{"formula": "orthorhombic BeZn3TeS3", "sg": "Imm2", "case": "Cm atomic arrangement with 42% mixed pairs", "xc": "mBEEF", "remark": "doubtful: it includes the strain energy of another functional's geometry", "E − E(R3m ordering) [meV atom⁻¹]": 8.771}
{"formula": "monoclinic Cu4LiAl", "sg": "C2/m", "xc": "PBEsol", "density of states within about 0.2 eV of the Fermi energy [states/eV per atom]": 0.298, "Hill-averaged shear modulus GH [GPa]": 45.64, "polycrystalline Young's modulus (Hill) [GPa]": 121.2, "ν (Hill average)": 0.328, "longitudinal wave velocity of the polycrystalline aggregate [km s⁻¹]": 5.165, "shear sound speed (polycrystalline) [km s⁻¹]": 2.611}
{"formula": "Pt4Ni", "sg": "I4/mmm", "xc": "HSE06", "remark": "doubtful: it includes the strain energy of another functional's geometry", "formation energy per atom [eV/atom]": -0.2}
{"formula": "hexagonal NaNbS2", "sg": "P-6m2", "case": "biaxially strained by -1% in the (0001) plane", "xc": "B1WC", "calculated lowest direct band-gap energy E_dir [eV]": 2.243}
{"formula": "Hf6CrSn2", "sg": "P-62m", "xc": "r²SCAN", "formation energy per atom [eV/atom]": -0.2}
{"formula": "rhombohedral Ni3N2", "sg": "R-3c", "xc": "PET-OMat-S (machine-learned potential)", "lowest zone-centre optic mode frequency (negative when imaginary) [1/cm]": -71.12}
{"formula": "tetragonal MgNi2Al", "sg": "P4/mmm", "xc": "r²SCAN+rVV10", "density of states within about 0.2 eV of the Fermi energy [states/eV per atom]": 0.501, "average vF [10⁵ m/s]": 4.844}
{"formula": "rhombohedral LuAuO2", "sg": "R-3m", "xc": "PET-OMAD-S (machine-learned potential)", "atomic volume [Å³ per atom]": 15}
{"formula": "trigonal Mg2Ga2S5", "sg": "P-3m1", "case": "biaxially strained by -2% in the (0001) plane", "xc": "sX-LDA", "atomic volume [Å³ per atom]": 19}
{"formula": "BeFe2Si", "sg": "P4/mmm", "xc": "vdW-DF2", "formation energy per atom [eV/atom]": -0.1}
{"formula": "trigonal InAlBAs3", "sg": "P3m1", "case": "P3m1 atomic arrangement with 33% mixed pairs", "xc": "PBEsol", "density of states within about 0.4 eV of the Fermi energy [states/eV per atom]": 0.079}
{"formula": "orthorhombic CoFe", "sg": "Cmme", "case": "sheared by +3.38% between the [010] and [100] axes", "xc": "MACE-MPA-0 (machine-learned potential)", "elastic strain energy [meV atom⁻¹]": 5.576, "shear stress [GPa]": 4.569}
{"formula": "hexagonal Hf4AlC2Se", "sg": "P-6m2", "case": "biaxially strained by -0.75% in the (0001) plane", "xc": "PBEsol", "atomic volume [Å³ per atom]": 16}
{"formula": "cubic BaTiO3", "sg": "Pm-3m", "case": "biaxially strained by -1.6% in the (001) plane", "xc": "r²SCAN", "average in-plane normal stress (+ tensile, − compressive) [GPa]": -6.053}
{"formula": "KCrF6", "sg": "R-3", "case": "spins 120° spiral", "xc": "PBEsol", "max. atomic spin moment ms [Bohr magnetons]": 0.806, "total energy with respect to the solution started from parallel spins [meV per Cr atom]": 21.80}
{"formula": "Rh4CuAl5", "sg": "P4/mmm", "case": "+1.2% biaxial strain in the (001) plane", "xc": "PET-OMat-S (machine-learned potential)", "atomic volume [Å³ per atom]": 14}